Computed values

crystal; space group; system; method; remark; result; experiment
MnFeCo; I4mm, no. 107; -3% uniaxial strain along [110], other dimensions held; DFT (PBEsol); doubtful; "density of states within about 0.2 eV of the Fermi energy 1.344 states/eV per atom; average Fermi velocity 2.862 10⁵ m/s; spin polarization around the Fermi energy -20.35 %; highest spin moment of any atom 1.321 Bohr magnetons; strain energy E_s 10.93 meV per atom; σ (uniaxial, tension positive) -12.21 GPa"; -
ordered MoS0.75SeTe0.25; Pm, no. 6; -1% uniaxial strain along [010]; PBE+D3(BJ); -; cell volume per atom 19.1 Å^3/atom; -
SnGeN2; Ima2; +0.5% biaxial strain in the (001) plane; PW91; -; calculated smallest direct gap 1.527 eV; -
Ni2Cu5; R-3m, no. 166; +2.4% biaxial strain in the (0001) plane; DFT (r2SCAN); -; density of states within about 0.2 eV of the Fermi energy 0.528 states/eV per atom; -
21R-SiC; R3m; -; GFN1-xTB (tight binding); -; electron effective mass 0.57 m_e; SiC (α, wurtzite, P63mc): electron mass 0.6 m_e
open-framework Si (Si24); Cmcm, no. 63; +1.5% biaxial strain in the (100) plane; DFT (PBEsol); -; "harmonic mean of the directional hole effective masses 0.295 m_e; strain energy E_s 5.727 meV per atom; average in-plane normal stress (+ tensile, − compressive) 2.785 GPa"; unstrained Si (Fd-3m): hole mass 0.49 m_e (300 K)
wurtzite AlN; -; -; WC; -; calculated E_g 3.95 eV; band gap 6.2 eV (wurtzite, 298 K)
MgZnAsF; P3m1; -; DFT (PBEsol); -; heat of formation -1.09 eV atom⁻¹; -